Calculated properties

r2SCAN+rVV10 shifted to the HSE06 gap predicts that orthorhombic LiCaUS<sub>4</sub> (space group Imma) has a static refractive index n(0) of 2.24, an ε<sub>∞</sub> of 5.02, an index of refraction n for 589 nm light of 2.37, a long-wavelength Δn of 0.208, a birefringence Δn at 589 nm of 0.255 and a threshold energy for direct absorption of 1 per micrometer of 2.97 eV.

DFT (r2SCAN) gives AuScS2 (space group R-3m) an energy offset between the first and second valence bands of 0.00 eV.

DFT (r2SCAN) gives tetragonal Sc<sub>2</sub>ZrPt<sub>2</sub> (space group P4/mbm) a reflectance at 450 nm of 45 %, a reflectance at 550 nm of 57 %, a reflectance at 633 nm of 58 % and a reflectance at 650 nm of 59 %.

r2SCAN+rVV10 gives monoclinic Y<sub>6</sub>InSe<sub>5</sub> (space group C2/m) a Se 4p-band center vs. E<sub>F</sub> (occupied states) of -5.05 eV.

hybrid DFT (HSE06) gives triclinic C<sub>24</sub>H<sub>16</sub>Cl<sub>4</sub>I<sub>2</sub>N<sub>4</sub>O<sub>4</sub>Ru<sub>2</sub> (space group P-1) a calculated band gap E<sub>g</sub> of 3.17 eV.

DFT (r2SCAN) gives trigonal MgAlIO<sub>6</sub> (space group P-31c) a ΔH<sub>f</sub> of -1.78 eV/atom.

r2SCAN+rVV10 predicts that monoclinic Ta<sub>2</sub>PtSe<sub>4</sub>S<sub>2</sub> (space group C2/m) has an ω<sub>p</sub> of 2.24 eV, an RMS Fermi velocity of 5.58 ×10⁵ m/s, a bulk resistivity × electron mean free path of 56.4 ×10⁻¹⁶ Ω m², an ω<sub>p</sub>,min of 0.20 eV, a largest principal value of ω<sub>p</sub> of 3.79 eV and a product of resistivity and electron mean free path along the most favourable axis of 19.8 ×10⁻¹⁶ Ω m².

DFT (r2SCAN) gives monoclinic CsIrO<sub>4</sub> (space group C2/c) an electron DOS effective mass of 16 m0, an effective density of states for electrons at T = 300 K of 1.7e+21 cm⁻³, a ΔE to next CB of 0.00 eV, a hole eff. mass of 2.2 m0, a density-of-states mass m<sub>d</sub>* for holes of 11 m0 and an effective density of states in the valence band at 300 K of 9.3e+20 cm⁻³.

DFT (r2SCAN) predicts that orthorhombic silver tantalate (AgTaO<sub>3</sub>) (space group Pnma) has an energy offset between the first and second valence bands of 0.00 eV.

r2SCAN+rVV10 gives tetragonal CsInPo<sub>2</sub> (space group I4/mcm) a V<sub>zz</sub>(Cs) of 7.81 ×10²¹ V/m², an EFG asymmetry (Cs) of 0.00, a size of the Cs NMR quadrupolar coupling C<sub>Q</sub> of 0.648 MHz, a highest pure quadrupole resonance frequency of cesium of 0.139 MHz, a V<sub>zz</sub>(In) of -2.22 ×10²¹ V/m² and an EFG asymmetry (In) of 0.00.

DFT (r2SCAN) predicts that ZrRuSb (space group F-43m) has a Fermi-level DOS projected onto Zr 4d orbitals (per eV per Zr atom) of 1.68, a Fermi-level DOS projected onto Ru 4d orbitals (per eV per Ru atom) of 1.26, a Fermi-level DOS projected onto Sb 5s orbitals (per eV per Sb atom) of 0.022 and a Fermi-level DOS projected onto Sb 5p orbitals (per eV per Sb atom) of 0.77.

DFT (r2SCAN) gives tetragonal CeZnAsO (space group P4/nmm) a calculated band gap E<sub>g</sub> of 0.00 eV.

DFT (r2SCAN) predicts that trigonal Ca<sub>2</sub>Au<sub>6</sub>Ga (space group P-3m1) has a ΔH<sub>f</sub> of -0.59 eV/atom.

r2SCAN+U predicts that Ba2UNpO6 (space group P-1) has a total magnetic moment per atom of 0.50 μ_B/atom.

DFT (r2SCAN) gives monoclinic GdBiO<sub>4</sub> (space group P2<sub>1</sub>/c) a shear modulus G of 58.5 GPa, a tensile modulus of 152 GPa, a Poisson ratio of 0.30, a ρ<sub>calc</sub> of 8.64 g cm⁻³, a K of 125 GPa and a Ranganathan–Ostoja-Starzewski anisotropy index of 0.78.

DFT (r2SCAN) predicts that tetragonal Li<sub>2</sub>Ti<sub>2</sub>RhIrGa<sub>2</sub> (space group P-4m2) has an unscreened Drude plasma energy of 3.29 eV, a lowest plasmon frequency of 15.68 eV, an α<sub>s</sub> (opaque sample) of 52 %, a visible light transmittance of a 10 nm film of 15 %, a width of the hyperbolic frequency range of 0.00 eV and a mean interband ε″ (800–2500 nm) of 7.4.